{"compound": "Cu2SiS3", "space_group": "Cmc21", "system": "In substituting for Si, 1 in 6", "method": "PBEsol", "substitutional energy [eV]": 0.75}